Calculated properties

C16H16N2OS (P-1) / r²SCAN+rVV10 / principal EFG component Vzz at the O site -15.0 ×10²¹ V/m² / asymmetry parameter of the electric field gradient at O 0.16 / magnitude of CQ(O) 9.27 MHz / highest nuclear quadrupole resonance frequency of oxygen 2.77 MHz / principal EFG component Vzz at the S site 20.3 ×10²¹ V/m² / asymmetry parameter of the electric field gradient at S 0.94
PdRh3Te8 (C2/m) / r²SCAN+rVV10 / principal EFG component Vzz at the Pd site 2.01 ×10²¹ V/m² / asymmetry parameter of the electric field gradient at Pd 0.67 / magnitude of CQ(Pd) 32.1 MHz / highest nuclear quadrupole resonance frequency of palladium 8.96 MHz
Ba4Zn5Al (I4mm) / DFT-r2SCAN / principal EFG component Vzz at the Ba site -3.15 ×10²¹ V/m² / asymmetry parameter of the electric field gradient at Ba 0.03 / magnitude of CQ(Ba) 18.0 MHz / highest nuclear quadrupole resonance frequency of barium 8.99 MHz / principal EFG component Vzz at the Al site -0.92 ×10²¹ V/m² / asymmetry parameter of the electric field gradient at Al 0.00
AgBi2NbO6 (P2_1/c) / DFT-r2SCAN / principal EFG component Vzz at the Nb site -4.19 ×10²¹ V/m² / asymmetry parameter of the electric field gradient at Nb 0.39 / magnitude of CQ(Nb) 32.4 MHz / highest nuclear quadrupole resonance frequency of niobium 5.33 MHz
Ba7SnBi2O2 (I4/mmm) / r²SCAN+rVV10 / principal EFG component Vzz at the Sn site -0.64 ×10²¹ V/m² / asymmetry parameter of the electric field gradient at Sn 0.00 / principal EFG component Vzz at the Bi site -12.7 ×10²¹ V/m² / asymmetry parameter of the electric field gradient at Bi 0.00 / magnitude of CQ(Bi) 129 MHz / highest nuclear quadrupole resonance frequency of bismuth 21.6 MHz
Ca2Ir2Zn3Al (Cm) / DFT-r2SCAN / principal EFG component Vzz at the Al site 3.24 ×10²¹ V/m² / asymmetry parameter of the electric field gradient at Al 0.36 / magnitude of CQ(Al) 11.5 MHz / highest nuclear quadrupole resonance frequency of aluminum 3.37 MHz
Rh2PdSb (I4/mmm) / DFT-r2SCAN / principal EFG component Vzz at the Sb site -4.69 ×10²¹ V/m² / asymmetry parameter of the electric field gradient at Sb 0.00 / magnitude of CQ(Sb) 61.5 MHz / highest nuclear quadrupole resonance frequency of antimony 18.5 MHz
CaLaAl3O7 (Cmm2) / DFT-r2SCAN / principal EFG component Vzz at the Ca site -3.41 ×10²¹ V/m² / asymmetry parameter of the electric field gradient at Ca 0.10 / magnitude of CQ(Ca) 3.37 MHz / highest nuclear quadrupole resonance frequency of calcium 0.721 MHz / principal EFG component Vzz at the La site -18.8 ×10²¹ V/m² / asymmetry parameter of the electric field gradient at La 0.02
NbNiRuZn (I-4m2) / DFT-r2SCAN / principal EFG component Vzz at the Nb site -0.18 ×10²¹ V/m² / asymmetry parameter of the electric field gradient at Nb 0.00 / magnitude of CQ(Nb) 1.42 MHz / highest nuclear quadrupole resonance frequency of niobium 0.236 MHz / principal EFG component Vzz at the Ni site -0.25 ×10²¹ V/m² / asymmetry parameter of the electric field gradient at Ni 0.00
TiFePd2 (P4/mmm) / DFT-r2SCAN / principal EFG component Vzz at the Pd site -4.93 ×10²¹ V/m² / asymmetry parameter of the electric field gradient at Pd 0.47 / magnitude of CQ(Pd) 78.6 MHz / highest nuclear quadrupole resonance frequency of palladium 22.7 MHz
MgGe2Br6 (C2/m) / r²SCAN+rVV10 / principal EFG component Vzz at the Mg site -0.42 ×10²¹ V/m² / asymmetry parameter of the electric field gradient at Mg 0.61 / magnitude of CQ(Mg) 2.03 MHz / highest nuclear quadrupole resonance frequency of magnesium 0.574 MHz / principal EFG component Vzz at the Ge site 0.68 ×10²¹ V/m² / asymmetry parameter of the electric field gradient at Ge 0.38
NpSbTe4 (C2/m) / r²SCAN+rVV10 / principal EFG component Vzz at the Sb site 5.12 ×10²¹ V/m² / asymmetry parameter of the electric field gradient at Sb 0.13 / magnitude of CQ(Sb) 67.3 MHz / highest nuclear quadrupole resonance frequency of antimony 20.1 MHz
CsTlGeTe5 (I4/mcm) / r²SCAN+rVV10 / principal EFG component Vzz at the Cs site 0.76 ×10²¹ V/m² / asymmetry parameter of the electric field gradient at Cs 0.00 / magnitude of CQ(Cs) 0.063 MHz / highest nuclear quadrupole resonance frequency of cesium 0.014 MHz / principal EFG component Vzz at the Tl site 6.95 ×10²¹ V/m² / asymmetry parameter of the electric field gradient at Tl 0.00
Cs5IO6 (C2/m) / DFT-r2SCAN / principal EFG component Vzz at the I site 1.08 ×10²¹ V/m² / asymmetry parameter of the electric field gradient at I 0.28 / magnitude of CQ(I) 17.9 MHz / highest nuclear quadrupole resonance frequency of iodine 5.29 MHz
Zn2NiSbO6 (P2_1/m) / r²SCAN+U / principal EFG component Vzz at the Ni site -2.98 ×10²¹ V/m² / asymmetry parameter of the electric field gradient at Ni 0.92 / magnitude of CQ(Ni) 11.7 MHz / highest nuclear quadrupole resonance frequency of nickel 6.60 MHz / principal EFG component Vzz at the Sb site 16.0 ×10²¹ V/m² / asymmetry parameter of the electric field gradient at Sb 0.56
MgFeCrO4 (Imma) / r²SCAN+U / principal EFG component Vzz at the Cr site 0.92 ×10²¹ V/m² / asymmetry parameter of the electric field gradient at Cr 0.40 / magnitude of CQ(Cr) 3.35 MHz / highest nuclear quadrupole resonance frequency of chromium 1.72 MHz
Y-type hexaferrite BaZnFe6O11 / r²SCAN+U / principal EFG component Vzz at the Ba site 3.55 ×10²¹ V/m² / asymmetry parameter of the electric field gradient at Ba 0.00 / magnitude of CQ(Ba) 20.2 MHz / highest nuclear quadrupole resonance frequency of barium 10.1 MHz / principal EFG component Vzz at the Zn site 1.52 ×10²¹ V/m² / asymmetry parameter of the electric field gradient at Zn 0.00
Y6NiSn2 (P-62m) / DFT-r2SCAN / principal EFG component Vzz at the Ni site 7.21 ×10²¹ V/m² / asymmetry parameter of the electric field gradient at Ni 0.00 / magnitude of CQ(Ni) 28.2 MHz / highest nuclear quadrupole resonance frequency of nickel 14.1 MHz / principal EFG component Vzz at the Sn site 10.2 ×10²¹ V/m² / asymmetry parameter of the electric field gradient at Sn 0.00
Sr2Ni4GeP3 (P-4m2) / DFT-r2SCAN / principal EFG component Vzz at the Sr site -1.82 ×10²¹ V/m² / asymmetry parameter of the electric field gradient at Sr 0.91 / magnitude of CQ(Sr) 13.5 MHz / highest nuclear quadrupole resonance frequency of strontium 2.08 MHz / principal EFG component Vzz at the Ge site -15.1 ×10²¹ V/m² / asymmetry parameter of the electric field gradient at Ge 0.00
BaSrIrCu (R3m) / r²SCAN+rVV10 / principal EFG component Vzz at the Ba site -6.99 ×10²¹ V/m² / asymmetry parameter of the electric field gradient at Ba 0.00 / magnitude of CQ(Ba) 39.9 MHz / highest nuclear quadrupole resonance frequency of barium 20.0 MHz / principal EFG component Vzz at the Sr site -1.16 ×10²¹ V/m² / asymmetry parameter of the electric field gradient at Sr 0.00
AgAl3(BO3)4 (R32) / DFT-r2SCAN / principal EFG component Vzz at the Ag site 7.33 ×10²¹ V/m² / asymmetry parameter of the electric field gradient at Ag 0.00 / principal EFG component Vzz at the Al site 0.50 ×10²¹ V/m² / asymmetry parameter of the electric field gradient at Al 0.37 / magnitude of CQ(Al) 1.79 MHz / highest nuclear quadrupole resonance frequency of aluminum 0.523 MHz
ScRhP (P-62m) / DFT-r2SCAN / principal EFG component Vzz at the Sc site -0.86 ×10²¹ V/m² / asymmetry parameter of the electric field gradient at Sc 0.86 / magnitude of CQ(Sc) 4.56 MHz / highest nuclear quadrupole resonance frequency of scandium 0.899 MHz / principal EFG component Vzz at the Rh site -2.90 ×10²¹ V/m² / asymmetry parameter of the electric field gradient at Rh 0.81
ZrAg2 (Cmcm) / DFT-r2SCAN / principal EFG component Vzz at the Zr site 3.78 ×10²¹ V/m² / asymmetry parameter of the electric field gradient at Zr 0.37 / magnitude of CQ(Zr) 16.1 MHz / highest nuclear quadrupole resonance frequency of zirconium 4.71 MHz / principal EFG component Vzz at the Ag site 1.70 ×10²¹ V/m² / asymmetry parameter of the electric field gradient at Ag 0.53
Ti2VC2 (Cmcm) / DFT-r2SCAN / principal EFG component Vzz at the Ti site 3.42 ×10²¹ V/m² / asymmetry parameter of the electric field gradient at Ti 0.08 / magnitude of CQ(Ti) 20.4 MHz / highest nuclear quadrupole resonance frequency of titanium 4.37 MHz / principal EFG component Vzz at the V site -4.55 ×10²¹ V/m² / asymmetry parameter of the electric field gradient at V 0.38